When Mn (Im-3m) is calculated with LDA, the electronic DOS in a window of about ±0.2 eV centered on the Fermi energy is 2.064 states/eV per atom and the average Fermi velocity is 3.296 10⁵ m/s.
We ran PBEsol on Zr3Si3N8 (P-6) (remark: without LO-TO splitting) and found that its ω_max(Γ) is 950 cm⁻¹.